Calculated properties

## BaCaHf<sub>2</sub>O<sub>6</sub> [#225], on the lattice of BaSrHf2O6
DD-PBE0 results
calculated minimum direct energy gap: 5.782 eV

## CSe2 [P42/mnm]
B3LYP results
calculated minimum direct energy gap: 3.713 eV

## C<sub>22</sub>H<sub>10</sub>Cl<sub>4</sub>N<sub>2</sub> [#2], at 1.5 GPa
GW (G0W0 from r2SCAN) results
calculated minimum direct energy gap: 3.113 eV

## Ag<sub>2</sub>CdGeS<sub>3</sub>Te [#8]
r2SCAN0 results
calculated minimum direct energy gap: 2.065 eV

## Al<sub>2</sub>Cu<sub>2</sub>SeTe<sub>3</sub> [#5]
HSE06 hybrid DFT results
calculated minimum direct energy gap: 2.030 eV

## AlNbO<sub>6</sub>Sr<sub>2</sub> [#123], +1% uniaxial strain along [001]
HSE06 hybrid DFT results
calculated minimum direct energy gap: 2.560 eV
E<sub>strain</sub>: 0.775 meV/atom
uniaxial stress (tension positive): 2.249 GPa

## CaCu<sub>2</sub>Se<sub>2</sub> [#164], on the lattice of CaCu2S2
r2SCAN meta-GGA results
calculated minimum direct energy gap: 1.677 eV

## Cl<sub>2</sub>F<sub>3</sub>IPb [#64], at 0.5 GPa
HSE06+D3(BJ) results
remark: doubtful: this method may have relaxed the cell to another structure than the given one
calculated minimum direct energy gap: 1.153 eV